Simulation summary

HSE06 run on gold finished: DOS within ~0.2 eV of EF = 0.230 states/eV per atom, ⟨vF⟩ = 16.47 10⁵ m/s
HSE12s run on TaCo3(100) surface in I4/mmm, 7.2 Å thick film finished: DOS within ~0.2 eV of EF = 0.404 states/eV per atom, spin polarization around the Fermi energy = 31.34 %, maximum site-projected spin moment = 2.084 μB
rev-vdW-DF2 run on La3RhIn3Sn2 in P-62m finished: DOS within ~0.2 eV of EF = 0.419 states/eV per atom
HSE06 run on V5Sn in Cmmm finished: DOS within ~0.2 eV of EF = 0.543 states/eV per atom
SCAN+rVV10 run on Be2Hf in P6/mmm finished: DOS within ~0.2 eV of EF = 0.511 states/eV per atom, ⟨vF⟩ = 5.090 10⁵ m/s
HSE06 run on Zr3ZnIn2(110) surface in P4/mmm, 8.7 Å thick film finished: DOS within ~0.2 eV of EF = 0.781 states/eV per atom
r²SCAN+D3(BJ) run on Sc2In3(100) surface in P4/m, 17.7 Å thick film finished: DOS within ~0.2 eV of EF = 0.671 states/eV per atom
PBEsol run on TbIr2Si2 in I4/mmm, (100) surface, 6.1 Å film finished: DOS within ~0.2 eV of EF = 1.833 states/eV per atom, spin polarization around the Fermi energy = -71.59 %, maximum site-projected spin moment = 5.883 μB
LDA run on IrNiO4(110) surface in I4_1md, 6.6 Å thick film finished: DOS within ~0.2 eV of EF = 0.792 states/eV per atom, maximum site-projected spin moment = 0.004 μB
LDA run on ZrCd in P4/nmm finished: DOS within ~0.2 eV of EF = 0.728 states/eV per atom, ⟨vF⟩ = 3.915 10⁵ m/s
HISS run on RuNiCuAl2 in I4mm finished: DOS within ~0.2 eV of EF = 0.248 states/eV per atom
HISS run on TaW3(010) surface in Immm, 9.0 Å thick film finished: DOS within ~0.2 eV of EF = 0.503 states/eV per atom
r2SCAN run on Sc4RhPd3(110) surface in P4/mmm, 4.5 Å thick film finished: DOS within ~0.2 eV of EF = 0.722 states/eV per atom
BEEF-vdW run on LuIrSn in P-62m finished: DOS within ~0.2 eV of EF = 0.571 states/eV per atom
HSE06 run on CaBi(110) surface in P4/mmm, 7.9 Å thick film (remark: doubtful) finished: DOS within ~0.2 eV of EF = 0.689 states/eV per atom
HISS run on Cu3Au-type MnNi3 finished: DOS within ~0.2 eV of EF = 0.223 states/eV per atom, spin polarization around the Fermi energy = -18.28 %, maximum site-projected spin moment = 3.961 μB [lab value: ordered moment 3.15 μB (for Mn, atomically ordered alloy, approximate value)]
BEEF-vdW run on Hf2CuGe(110) surface in P2_1/m, 9.0 Å thick film finished: DOS within ~0.2 eV of EF = 1.103 states/eV per atom
HISS+SOC run on VIr2Al8 in Immm, (001) surface, 5.5 Å film finished: DOS within ~0.2 eV of EF = 0.437 states/eV per atom
LDA (VWN) run on TaMo2 in P4/mmm finished: DOS within ~0.2 eV of EF = 0.480 states/eV per atom
PBEsol run on Hf3ZrRh2 in P4/mmm, (110) surface, 9.2 Å film finished: DOS within ~0.2 eV of EF = 0.783 states/eV per atom
PBEsol run on ZrAg4 in Immm, (001) surface, 7.3 Å film finished: DOS within ~0.2 eV of EF = 0.468 states/eV per atom
PBEsol run on HfZr2N(11-20) surface in R-3m, 9.6 Å thick film finished: DOS within ~0.2 eV of EF = 1.099 states/eV per atom
AM05 run on LaNi9In2(100) surface in P4/mbm, 8.2 Å thick film finished: DOS within ~0.2 eV of EF = 1.406 states/eV per atom, spin polarization around the Fermi energy = -34.51 %, maximum site-projected spin moment = 0.261 μB
r²SCAN+rVV10 run on V3Ir(110) surface in Fm-3m, 4.2 Å thick film finished: DOS within ~0.2 eV of EF = 1.055 states/eV per atom